Simulation summary

O vacancy near the interface of amorphous SiO₂ on one-layer MoS₂, 2.5 Å into the amorphous SiO2 from interface 1, total charge 0, reaction: Si-Si + H2O → Si-OH + H-Si
functional: r2SCAN+rVV10 + transition-state theory with a kT/h prefactor
remark: one path at one site in one model; not checked against measurements
log10 of the zero-point-corrected reverse rate per second (at 125 °C): -28.9
log10 of the zero-point-corrected reverse rate per second (at 400 °C): -11.6

a Ga dangling bond (backed by three N) near the interface of Si3N4 on the polar faces of GaN, 0.6 Å into the GaN from interface 1, the Ga face, (0001), of GaN against Si3N4, total charge 0, reaction: Ga• + H2 → Ga-H + H
functional: HSE06 + transition-state theory with a kT/h prefactor
remark: one path at one site in one model; a route with other bond changes is lower; the released atom ends up bonded, not free; an end point may not be fully relaxed; more than one step, with one saddle converged; not checked against measurements
log10 of the zero-point-corrected reverse rate per second (at 125 °C): 10.7
log10 of the zero-point-corrected reverse rate per second (at 400 °C): 11.8

an O vacancy near the interface of amorphous HfO2 on amorphous In2O3, 1.3 Å into the amorphous In2O3 from interface 1, total charge +2, reaction: H in the O vacancy + H on a nearby anion → the vacancy + H2
functional: HSE06 + transition-state theory with a kT/h prefactor
remark: one path at one site in one model; not checked against measurements
log10 of the zero-point-corrected reverse rate per second (at 125 °C): 10.6
log10 of the zero-point-corrected reverse rate per second (at 400 °C): 11.8

Si DB (back bonds: 2 Ge, 1 O) near the HfO₂/SiO₂/Si₀.₇₅Ge₀.₂₅(001) interface (Si₀.₇₅Ge₀.₂₅ pseudomorphic to Si), 0.4 Å into the Si0.75Ge0.25 from interface 4, the lower (001) face of Si0.75Ge0.25 against SiO2, total charge 0, reaction: Si-H + H′2 → Si-H′ + HH′
functional: HSE06 + transition-state theory with a kT/h prefactor
remark: one path at one site in one model; this method missed its lab check
log10 of the zero-point-corrected reverse rate per second (at 125 °C): -16.3
log10 of the zero-point-corrected reverse rate per second (at 400 °C): -4.2